| Formula | Symmetry | System | Method | Remark | Result |
|---|---|---|---|---|---|
| RhPt5 | Cmmm | - | DFT-HSE06 | - | mean density of states in a window of roughly ±0.2 eV centred on E_F 1.364 states/eV per atom; VRH shear modulus G 29.04 GPa; VRH Young's modulus 84.19 GPa; Poisson's ratio from the Hill-averaged bulk and shear moduli 0.450; polycrystalline longitudinal sound velocity 3.973 km s⁻¹; transverse wave speed c_T in a polycrystalline solid 1.203 km s⁻¹ |
| Cd3HgSe2Te2 | Amm2 | - | sX-LDA | - | calculated smallest direct gap 0.596 eV; median energy of optical transitions 4.335 eV |
| Mg3Pb3Cu4In4 | C2/m | C2/m order with 75% unlike pairs | DFT (LDA) | - | mean density of states in a window of roughly ±0.4 eV centred on E_F 0.352 states/eV per atom |
| Cr3Cu | P63/mmc | - | PET-OMat-S (machine-learned potential) | - | minimum optical phonon frequency ω_min at the Γ point (imaginary modes negative) 130.8 1/cm |
| CoAg4Cu3 | P3m1 | - | DFT-PBEsol | - | net magnetic moment μ 0.2 μB/atom |
| Cs2NaLaF6 | I4/m | - | DFT-PBEsol | - | theoretical density 4.594 g/cm³; average distance from each atom to its closest neighbor 2.489 Å; cell length a 6.518 Å; unit cell dimension c 9.218 Å; average distance from the Cs site to its 8 nearest neighbors 3.250 Å |
| ZnAl2SnN4 | Pm | - | PET-MAD-S 1.6 (machine-learned potential) | - | VRH shear modulus G 94.06 GPa; VRH Young's modulus 239.6 GPa; Poisson's ratio from the Hill-averaged bulk and shear moduli 0.273; polycrystalline longitudinal sound velocity 7.670 km s⁻¹; transverse wave speed c_T in a polycrystalline solid 4.283 km s⁻¹; Θ_D (elastic) 621.7 K |
| Y6ScBN8 | P2/m | - | DFT-r2SCAN | - | average distance from the B site to its 6 nearest neighbors 2.282 Å |
| V6O | P-31m | - | DFT-PBEsol | without LO-TO splitting | ω_max(Γ) 584 1/cm |
| Sr4SbPBr2 | P21/m | - | DFT-PBEsol | - | enthalpy of formation -1.6 eV atom⁻¹ |
| MnAuNiAl | Pmmm | - | DFT-PBEsol | not the ground state | enthalpy of formation -0.2 eV atom⁻¹ |
| CoAl2 | I4/mmm | on the lattice of RuAl2 | r2SCAN+SOC | - | mean density of states in a window of roughly ±0.2 eV centred on E_F 0.190 states/eV per atom; highest spin moment of any atom 1.149 μB; largest magnitude of the atomic orbital moment μ_L 0.035 μB |